DFT results

The (100) surface of Cu2InAlSe4 (I-42m) (5.7 Å film) was studied in HSE12, where its theoretical band-gap energy equals 1.97 eV.

Cd2HfSnO6 (P2_1/c, monoclinic) was studied in HSE, where its theoretical band-gap energy equals 3.59 eV.

Within HSE, the (10-10) facet of W6Ag (R-3, rhombohedral) (10.3-Å-thick slab) is found to have a theoretical band-gap energy of 0.00 eV.

Within vdW-DF2, the (010) facet of PtSTe (P2_1/m, monoclinic) (13.6-Å-thick slab) is found to have a theoretical band-gap energy of 0.00 eV.

Na3WO3F3 (R3, rhombohedral) was studied in WC, where its theoretical band-gap energy equals 4.51 eV.

Y3Pd2Cd4 (C2/m, monoclinic) was studied in TASK, where its theoretical band-gap energy equals 0.00 eV.

Within BLYP, the (010) surface of WRhPt (Imm2) (9.7 Å film) is found to have a theoretical band-gap energy of 0.00 eV.

Within HSEsol, the (11-20) facet of AuCoS2 (P6_3/mmc, hexagonal) (5.0-Å-thick slab) is found to have a theoretical band-gap energy of 0.57 eV.

Within HSE, the (110) facet of Ti2FePt (P4/mmm, tetragonal) (4.0-Å-thick slab) is found to have a theoretical band-gap energy of 0.00 eV.

The (10-11) facet of Ni3Ge2 (R-3m, rhombohedral) (8.3-Å-thick slab) was studied in r2SCAN+rVV10, where its theoretical band-gap energy equals 0.00 eV.

Ac4Se2TeSH4 (C2/m, monoclinic) was studied in CAM-B3LYP, where its theoretical band-gap energy equals 6.26 eV.

Within HSE12s, the (11-20) facet of RbLiPdF6 (P312, trigonal) (7.9-Å-thick slab) is found to have a theoretical band-gap energy of 1.01 eV.

The (010) facet of CaAs2 (Pnma, orthorhombic) (9.4-Å-thick slab) was studied in HSE, where its theoretical band-gap energy equals 1.37 eV.

Within HSE12, the (110) facet of FePt5Zn4 (P4/mmm, tetragonal) (7.9-Å-thick slab) is found to have a theoretical band-gap energy of 0.00 eV.

A nanosheet of TiP2S6 (R3, rhombohedral) (thickness 1 layer) was studied in HSEsol, where its theoretical band-gap energy equals 2.34 eV.

ZnCdSn6Te8 (I4/mmm) was studied in HSE, where its theoretical band-gap energy equals 0.00 eV.

Ca4Zn4As3PH4 (Cm, monoclinic) was studied in evGW0@r2SCAN, where its theoretical band-gap energy equals 1.97 eV.

Within HSE, the (001) surface of MnB (Cmcm) (13.2 Å film) is found to have a theoretical band-gap energy of 0.00 eV. When bulk MnB (Pnma) is measured, the band gap is 0 eV (a metal, no gap).

Within GGA-PBEsol, the (110) surface of TiVCrMn (P4mm) (4.1 Å film) is found to have a theoretical band-gap energy of 0.00 eV.

The (11-20) surface of Li2TiN2 (P-3m1) (4.6 Å film) was studied in HSE12s, where its theoretical band-gap energy equals 2.18 eV.

The (110) surface of Ga3PAs2 (C2221) (5.3 Å film) was studied in HSE (remark: doubtful: the cells may differ in a second way, such as a distortion that only some of them made, so their differences needn't come from the stated change), where its theoretical band-gap energy equals 1.87 eV.

Within r2SCAN+SOC, the (10-11) surface of PdTl2F6 (P-3m1) (10.4 Å film) is found to have a theoretical band-gap energy of 2.00 eV.

A (110) film of RuCo2Al (about 8 Å thick) was studied in HSEsol, where its theoretical band-gap energy equals 0.00 eV.

The (010) facet of RbNa5As2 (Immm, orthorhombic) (8.9-Å-thick slab) was studied in TASK, where its theoretical band-gap energy equals 1.30 eV.

Within HISS, the (11-20) facet of RaCa2As2 (P-3m1, trigonal) (4.9-Å-thick slab) is found to have a theoretical band-gap energy of 1.74 eV.

The (110) facet of MoRh2Zn (P4/mmm, tetragonal) (7.9-Å-thick slab) was studied in HSE, where its theoretical band-gap energy equals 0.00 eV.

Within N12-SX, the (110) facet of NiTaO4 (I4_1md, tetragonal) (7.0-Å-thick slab) is found to have a theoretical band-gap energy of 2.17 eV.

RhCo3Ni2 (Pm, monoclinic) was studied in r²SCAN, where its theoretical band-gap energy equals 0.00 eV.

TiMoGe4 (F222, orthorhombic) was studied in GGA-PBEsol, where its theoretical band-gap energy equals 0.00 eV.

Within GGA-PBEsol, the (100) surface of In2AlAs2Sb (I-4m2) (4.3 Å film) is found to have a theoretical band-gap energy of 1.02 eV.

The (101) facet of Nb2Co2In (P4/mbm, tetragonal) (8.4-Å-thick slab) was studied in BLYP, where its theoretical band-gap energy equals 0.00 eV.

In3Ga3P2Sb3As (P1, triclinic) was studied in evGW0@r2SCAN, where its theoretical band-gap energy equals 0.51 eV.